First-principles data

| Formula | System | Method | Remark | Result |
|---|---|---|---|---|
| Cl-terminated Si(111) (one Cl per top-layer Si atom) | In atom (in C2H6In; bonded to 2 C, and to Cl of the surface) of reacted InMe3 (split into C2H6ClIn (with Cl from the slab, with no bond to the surface) and CH3 (on Si)), coverage 0.87 per nm² | r²SCAN+rVV10 | other products may be lower | In-C bond distance 2.14 Å; In–Cl(surf) bond length 2.40 Å; vertical offset Δz from the highest non-H atom of the pre-adsorption surface 2.8 Å |
| gaseous TaCl5(PH3)⁻ | doublet, anion of: pentachloro(phosphine)tantalum | ωB97X-D3(BJ) | - | center-to-ligand d_min(Ta–Cl) 2.363 Å; maximum Ta–Cl distance (central atom to ligand) 2.420 Å; d(Ta–P) 2.591 Å; smallest ∠(Cl–Ta–Cl) 89 deg; ∠(Cl–Ta–Cl)_max 176 deg; Cl-Ta-P bond angle (min.) 75 deg |
| a Ga dangling bond (backed by three As) with added OH near the interface of Al2O3 on In0.5Ga0.5As(110) | 0.8 Å into the In0.5Ga0.5As from interface 2, the lower (110) face of In0.5Ga0.5As against Al2O3 | HSE | one site in one model; shallow levels aren't counted; a lower structure may be missing; the passivant also bonds to other atoms; includes a wider rearrangement of the stack | lowest-energy charge state over the entire In0.5Ga0.5As bandgap 0.00 e |
| one N atom replacing one O atom in amorphous In-Ga-Zn oxide (In:Ga:Zn atomic ratio 3:1:1) | at an O site originally bonded to Zn at 2.07 Å, In at 2.12 Å, In at 2.16 Å, In at 2.22 Å, Fermi level at the conduction band minimum, against ½N2 and ½O2 | HISS | a learned potential made the glass; not checked against measurements, and a related check on crystals missed; one site in one model | E^f (q = +1) 6.32 eV; E^f (q = -1) 3.76 eV |
| corundum (Al2O3) | Ir_i, net spin 0 μB at charge +1 and 1 μB at charge 0 | HSE | one charge is never the lowest (negative U); such barriers missed their lab check, and real ones can be far lower | Marcus-theory energy barrier to electron capture, initial charge +1 0.03 eV; E_b,p (classical, CC diagram, q = 0 before capture) 2.39 eV; Marcus activation energy for hole capture by the defect in charge state 0 1.38 eV |
| wurtzite AlN with Gd on 16.7% of the cation sites | (0001) film at -2% biaxial strain, one quasi-random Al40Gd8N48 cell | LDA | the same calculation in r2SCAN+rVV10 missed its lab check | k_t^2 5.0 % |
| hydroxylated monoclinic ZrO2(-111), with 4.5 bridging OH per nm² | reaction [C4H8O]H* + MoO2Cl2 → [C4H8O]MoO2Cl* + HCl at a full inhibitor layer of butanal (bound by butanal + H* → C4H9O*; 3.0 per nm²), 1.33 nm² cell, gas at 10 Pa | transition-state theory on r²SCAN+rVV10 | not checked against measurements; with estimated vibrations | Arrhenius activation energy at 400 °C, relative to the adsorbed state 0.29 eV; log10 of the forward prefactor in s⁻¹ at 400 °C, with the adsorbed state as the initial state 13.2; log10 of the forward rate constant from the adsorbed state (s⁻¹) at 400 °C 11.1; log k_b (base 10, backward reaction, s⁻¹) at 400 °C 9.0; decadic logarithm of the reaction probability per incident molecule at 400 °C 0.0 |
| ZrO2 in the tetragonal P42/nmc structure with Yb replacing 18.8% of the cations, charge-balanced by vacancies on 4.69% of the O sites | stress-free, one quasi-random Zr26Yb6O61 cell | r²SCAN | not checked against measurements; the tetragonal cell is distorted, and is tetragonal only on average; nearer to cubic than to tetragonal | ε_∞ (mean) 4.84 |